Formula, Space group, System, Method, Remark, Result
cubic Cu, Fm-3m, "Ta_Cu–Cl_Cu defect pair, 108-site supercell, pair separation 2.48 Å, lattice-site separation 2.53 Å, 4 common host neighbors", RPBE on rescaled r²SCAN geometries, "the same calculation in r2SCAN missed its lab check on indium's pairs in Cu and Ag; the interaction reaches far, so further shells and periodic images may matter", binding energy (positive if they attract) 0.039 eV
tetragonal HfCuSi2, P4/nmm, at the r2SCAN equilibrium geometry, r²SCAN + Boltzmann transport with a constant relaxation time, this method missed its lab check on Hall coefficients for a constant mean free path, ordinary weak-field Hall coefficient at 295 K (negative if electron-like) (field along a) 4.59 ×10⁻¹⁰ m³/C; ordinary weak-field Hall coefficient at 295 K (negative if electron-like) (field along c) 0.383 ×10⁻¹⁰ m³/C; ordinary weak-field Hall coefficient at 295 K (negative if electron-like) (averaged over directions) 3.19 ×10⁻¹⁰ m³/C